Computed values

## carbon diselenide (Cmce), at 3 GPa
rVV10 results
enthalpy relative to the P42/mnm structure: -45.78 meV/atom